| Crystal | Space group | Method | Frequency of the lowest Γ-point optical mode (negative values denote imaginary frequencies) [cm-1] |
|---|---|---|---|
| Pd2LaBaP2 | P-3m1 | DFT (PBEsol) | 68.86 |
| CuNiCo | P4mm | MACE-MPA-0 (machine-learned potential) | 98.75 |
| YPd3Au4 | I4/mmm | MACE-MPA-0 (machine-learned potential) | 61.54 |
| LaCaSi2 | Cmcm | MACE-MPA-0 (machine-learned potential) | 94.34 |
| Sn3IrCa3 | C2/m | DFT (PBEsol) | 47.10 |
| GaInNAs | Cm | DFT (PBEsol) | 31.28 |
| Ba2Mg6Sn3 | P-62m | SevenNet-l3i5 (machine-learned potential) | 50.83 |
| RhLaCa2 | Cmcm | DFT (PBEsol) | 56.54 |